Calculated properties

Crystal & Space group & Case & Method & Remark & Result \\
\hline
tetragonal BeZnS$_2$ & P$\bar{4}$m2, No. 115 & - & RPA@r2SCAN & - & energy relative to the composition-weighted average of ZnS and BeS in their F$\bar{4}$3m forms 34.74 meV/atom \\
monoclinic RbKPdBr$_3$Cl & Pm, No. 6 & - & MS2 & doubtful: it includes the strain energy of another functional's geometry & energy relative to the composition-weighted average of RbKPdBr$_4$ and RbKPdCl$_4$ in their Pmmm forms 0.916 meV/atom \\
rhombohedral HgZnSSe & R3m, No. 160 & -1.5% biaxial strain in the (0001) plane & optPBE-vdW & - & mean atomic volume 25 Å³ per atom \\
cubic aluminium & Fm$\bar{3}$m, No. 225 & +3.38% shear strain between [001] and [110] & SevenNet-0 (machine-learned potential) & - & ΔE vs. the undeformed cell 1.408 meV/atom; τ$_{shear}$ 0.807 GPa \\
tetragonal MoCoAl$_2$ & P4/mmm, No. 123 & - & SevenNet-l3i5 (machine-learned potential) & not the ground state; doubtful: it relaxed to a cell whose proportions differ from the given one's by over 8% & mean atomic volume 14 Å³ per atom \\
ZrTi3S8 & R-3m & - & r2SCAN+D3(BJ) & - & formation energy -1.6 eV/atom \\
trigonal TiPt$_2$Se$_3$Te$_3$ & P3m1, No. 156 & - & rev-vdW-DF2 & - & calculated E$_{gap}$ 0.0 eV \\
I₄K₂RbTl & P2/m & - & vdW-DF-cx & - & formation energy -1.7 eV/atom \\
monoclinic Sc$_3$HfNb$_2$P$_6$ & C2/m, No. 12 & - & HSE06 & - & formation energy -1.4 eV/atom \\
orthorhombic Ag$_2$SnGeTe$_4$ & Fmm2, No. 42 & - & r2SCAN+D3(BJ) & doubtful: it includes the strain energy of another functional's geometry & formation energy -0.1 eV/atom \\
monoclinic Ta$_5$Au & P2/m, No. 10 & - & BEEF-vdW & - & density of states within about 0.4 eV of the Fermi energy 0.981 states/eV per atom \\
rhombohedral BaPdAg$_2$ & R$\bar{3}$m, No. 166 & - & PET-MAD-S 1.6 (machine-learned potential) & without LO-TO splitting & maximum zone-center phonon frequency (no LO-TO splitting) 178 cm^-1 \\